First-principles data

Compound; Space group; Case; Theory; Remark; Result
hydroxylated β-Ga2O3(010), with 5.8 terminal OH and 5.8 bridging OH per nm², after replacing 11.6 OH per nm² by Cl; -; reaction OH(surface) + 1/2 Cl2(g) → Cl(surface) + 1/2 O2(g) + 1/2 H2(g), 1.37 nm² cell; RPBE//r2SCAN+rVV10; "not checked against measurements; a rebuilt layer, which a real surface needn't reach"; mean ΔE_rxn from zero up to this coverage 1.40 eV
one In atom on defect-free freestanding single-layer 1T-ZrS2; -; -; HSE06+rVV10 on r2SCAN+rVV10 geometries; "the same calculation in r2SCAN+rVV10 missed its lab check; may not be converged"; penetration transition-state energy vs. free atom 2.77 eV
reaction Al(N(CH3)2)(CH3)* → Al(CH3)* + N(CH3)2* on Mo(110); -; -; harmonic transition-state theory on optB88-vdW//rev-vdW-DF2; the same calculation in rev-vdW-DF2 missed its lab check on barriers; "base-10 logarithm of the forward reaction rate constant in s⁻¹ at 200 °C 9.2; base-10 logarithm of the forward reaction rate constant in s⁻¹ at 300 °C 9.8; base-10 logarithm of the forward reaction rate constant in s⁻¹ at 400 °C 10.2; log10 kb (s⁻¹ per site, unit coverages) at 300 °C 7.8"
adsorbate-free Si(001)-(2x1); -; "band of the rock of SiH2 bonded to C and Ge (mixed with the rock of CH3 bonded to Si; one mode per cell) at the reacting site after the step SiH3CH3(g) → SiH2CH3* + H* (at the two atoms of one dimer (bare Si and bare Ge)), supercell cross-section 2.4 nm²"; r2SCAN+rVV10; the product may have lower forms; "harmonic vibrational wavenumber ν̃ 444 cm⁻¹; ω_harm (D in place of H) 334 cm⁻¹"
the (32-51) twin boundary in hcp Ru; -; -; DFT-PBEsol; the same calculation in r2SCAN missed its lab check; interfacial energy of the grain boundary 2.137 J/m^2
a-InGaZnO4 (low density, 5.24 g/cc); -; "O atom (neighbours Ga at 1.78 Å (which has 4 O), Ga at 1.88 Å (5 O), Zn at 2.01 Å (4 O); 2.55 Å from the defect) at an O vacancy holding one H (charge -1; as H on metal; the missing O was bonded to 1 Ga and 2 Zn; nearest metals Zn at 1.6 Å, Ga at 1.7 Å, Zn at 2.1 Å, Zn at 2.8 Å and Zn at 3.7 Å)"; r2SCAN ΔSCF; "not checked against measurements; a learned potential made the glass; it may ionize in a larger cell; metals trap two of the electrons, and in HSE06 such forms are almost never as stable as charge +1; without the cell's charged background, about 0.2 eV higher per unit of positive charge"; ΔBE(O 1s) relative to the O mean in the defect-free film -0.88 eV
AlN(10-10), with one F on each top Al and one H on each top N; -; "band of the antisymmetric Al-N stretch of NH bonded to three Al (mixed with the skeletal bend at NH bonded to three Al; skeletal bend at Al bonded to F and three N; 7 modes per cell), 0.9 nm² cell"; r2SCAN+rVV10; not checked against measurements; out-of-plane IR intensity per cell 1.7 km/mol
4H-SiC; P6_3mc, #186; Ti incorporated on the C sublattice (TiC), 4H, C(h) site, q = +2, Ti off-site in an interstitial-vacancy-like geometry, no phonon-carrier scattering, n_def = 1e20 cm⁻³, isotropic average; PBEsol (partly with r2SCAN force constants) + T-matrix and Boltzmann transport; "the same calculation in r2SCAN missed its lab check on dopants that give free carriers; the defect's scattering is probably a little low; from a small supercell, whose images affect the defect strongly"; "lattice thermal conductivity at 300 K with a boundary scattering length of 20 nm 20.1 W/m-K; lattice thermal conductivity at 300 K with a boundary scattering length of 100 nm 36.7 W/m-K; lattice thermal conductivity at 300 K with a boundary scattering length of 1000 nm 62.6 W/m-K"
Al(NEt2)3 adsorbed on hydroxylated α-Al2O3(0001), with 15.3 bridging OH per nm²; -; coverage 0.73 per nm², intact; ωB97M-V//r2SCAN+rVV10; "not checked against measurements; counts from the monomer, though the vapour can be largely dimers; a bond of the surface opens"; binding energy to the surface (negative if bound) -1.83 eV
beta-Si3N4 (0001) with 6.0 OH and 6.0 NH groups per nm²; -; reaction O-H* + Ru(cymene)(chd) → O-Ru(cymene)(chd·H)* (Ru(cymene)(chd) = (1,3-cyclohexadiene)(p-cymene)ruthenium), simulation cell cross-section 1.50 nm²; ωB97M-V//r2SCAN+rVV10; "not checked against measurements; the slab has a lower form"; ΔEr for forming the adsorbed products from the non-interacting reactants -0.49 eV
diffusion of the Si vacancy along the coincidence interface of tetragonal WSi2(110) with N-terminated TiN(111); -; commensurate 4:9 interface supercell, rotated 0.2°, TiN strained 1.2%/0.4%; DFT-r2SCAN; "this method missed its lab check; an idealized interface"; energy of the defect at the boundary minus that of the same defect in bulk WSi2 -1.27 eV
an O vacancy near the interface of amorphous Al2O3 on amorphous In3GaZn2O8; -; 2.1 Å into the amorphous Al2O3 from interface 2, at a site bonded to 2 Al, Fermi level at the VBM of amorphous In3GaZn2O8, against O2 molecules; DFT-r2SCAN; "one site in one model; not converged with the cell's size; a lower structure may be missing; not checked against measurements"; ΔEf, charge state +2 1.47 eV